1. Mn2ZnLiS4 [I-4]: DFT-r2SCAN ΔHf -1.03 eV per atom
2. Y2RbAsS2 [P-3m1]: r2SCAN+rVV10 ΔHf -2.06 eV per atom
3. Re5MnB2 [Amm2]: DFT-r2SCAN ΔHf -0.22 eV per atom
4. BiPd5Th4 [Immm]: DFT-PBE ΔHf -0.76 eV per atom
5. Gd4C2H2Se [P6_3/mmc]: DFT-r2SCAN ΔHf -0.88 eV per atom
6. NbPuC2 [I4_1/amd]: DFT-r2SCAN ΔHf -0.37 eV per atom
7. K2TeI6 [Fm-3m]: DFT-r2SCAN ΔHf -0.83 eV per atom
8. InAu2Eu [Cmcm]: DFT-PBE ΔHf -0.62 eV per atom
9. MnP [P2_13], without spin polarization: DFT-PBE ΔHf -0.52 eV per atom; vs lab value: MnP (Pnma): formation enthalpy = -113 kJ/mol
10. BiCrSr [P4/nmm]: DFT-r2SCAN ΔHf -0.53 eV per atom
11. Li2SnF6 [R-3]: r2SCAN+rVV10 ΔHf -2.92 eV per atom
12. CuLuCa3 [Cmcm]: DFT-r2SCAN ΔHf -0.07 eV per atom
13. InZn2AgS4 [Pc]: DFT-r2SCAN ΔHf -0.77 eV per atom
14. Hg2PuF8 [C2]: DFT-r2SCAN ΔHf -2.62 eV per atom
15. Heusler SnHfRu2 [Fm-3m]: DFT-PBE ΔHf -0.59 eV per atom
16. NiNaF4 [Cmc2_1]: r2SCAN+U ΔHf -2.27 eV per atom
17. LaPdSi [P63/mmc]: DFT-r2SCAN ΔHf -0.97 eV per atom
18. RhCuSe2 [P3m1]: DFT-r2SCAN ΔHf -0.28 eV per atom
19. Cu4Au3 [R-3m]: DFT-r2SCAN ΔHf 0.10 eV per atom
20. NiCsCl3 [Pm-3m]: r2SCAN+U+rVV10 ΔHf -1.54 eV per atom
21. LiCsGeF6 [Imma]: DFT-r2SCAN ΔHf -2.88 eV per atom
22. Pr2Li7C [P2_1/m]: r2SCAN+rVV10 ΔHf -0.04 eV per atom
23. Zr3Ba3O6N2 [C2/m]: DFT-r2SCAN ΔHf -2.99 eV per atom
24. MnNi2Tl3Cl9 [R-3m]: r2SCAN+U+rVV10 ΔHf -1.21 eV per atom